## α-quartz silica, C-on-Si substitution next to a Sn-on-Si substitution, charge 0, C1 symmetry, atom: the defect's C, with 4 O as neighbours
r²SCAN results
remark: the structure may be metastable in r2SCAN
single-atom spring constant k_max along the stiffest direction with all other atoms clamped: 40.7 eV/Å²
on-site IFC (intermediate axis, other atoms fixed): 39.6 eV/Å²
on-site force constant along the softest direction (all other atoms fixed): 36.9 eV/Å²

## 4H-SiC in P63mc, interstitial C next to interstitial N, 4H polytype, charge +1, Cs symmetry, atom: the defect's C, with 2 C and 1 Si as neighbours
r²SCAN results
single-atom spring constant k_max along the stiffest direction with all other atoms clamped: 80.9 eV/Å²
on-site IFC (intermediate axis, other atoms fixed): 51.6 eV/Å²
on-site force constant along the softest direction (all other atoms fixed): 10.9 eV/Å²

## corundum (alumina), F-on-O substitution, charge +1, C2 symmetry, atom: the defect's F, with 4 Al as neighbours
r²SCAN results
single-atom spring constant k_max along the stiffest direction with all other atoms clamped: 11.6 eV/Å²
on-site IFC (intermediate axis, other atoms fixed): 8.87 eV/Å²
on-site force constant along the softest direction (all other atoms fixed): 6.48 eV/Å²

## baddeleyite-type hafnium oxide, C-on-O substitution next to an In-on-Hf substitution, charge +3, at a 3-fold site of O, C1 symmetry, atom: the defect's C, with 3 O, 1 In and 2 Hf as neighbours
r²SCAN results
remark: the structure may be metastable in r2SCAN
single-atom spring constant k_max along the stiffest direction with all other atoms clamped: 39.1 eV/Å²
on-site IFC (intermediate axis, other atoms fixed): 30.4 eV/Å²
on-site force constant along the softest direction (all other atoms fixed): 23.8 eV/Å²

## silicon, Al substitutional next to H at an interstitial site, charge 0, Cs symmetry, atom: the defect's Al, with 1 H and 3 Si as neighbours
r²SCAN results
single-atom spring constant k_max along the stiffest direction with all other atoms clamped: 13.9 eV/Å²
on-site IFC (intermediate axis, other atoms fixed): 13.7 eV/Å²
on-site force constant along the softest direction (all other atoms fixed): 7.48 eV/Å²

## monoclinic gallium oxide, O self-interstitial next to an O self-interstitial, charge +2, at a 3-fold site of O, C1 symmetry, atom: one of the defect's two O, with 2 O and 1 Ga as neighbours
r²SCAN results
single-atom spring constant k_max along the stiffest direction with all other atoms clamped: 33.2 eV/Å²
on-site IFC (intermediate axis, other atoms fixed): 19.2 eV/Å²
on-site force constant along the softest direction (all other atoms fixed): 6.99 eV/Å²

## β-silicon nitride, O at an interstitial site next to O at an interstitial site, charge 0, C1 symmetry, atom: the defect's N, with 1 N and 1 Si as neighbours
r²SCAN results
remark: further local modes may be missing
single-atom spring constant k_max along the stiffest direction with all other atoms clamped: 78.0 eV/Å²
on-site IFC (intermediate axis, other atoms fixed): 19.6 eV/Å²
on-site force constant along the softest direction (all other atoms fixed): 10.3 eV/Å²

## wurtzite GaN in P63mc, Al on Ga's site next to interstitial F, charge +1, Cs symmetry, atom: the defect's Al, with 1 F and 3 N as neighbours
r²SCAN results
single-atom spring constant k_max along the stiffest direction with all other atoms clamped: 26.3 eV/Å²
on-site IFC (intermediate axis, other atoms fixed): 25.2 eV/Å²
on-site force constant along the softest direction (all other atoms fixed): 13.6 eV/Å²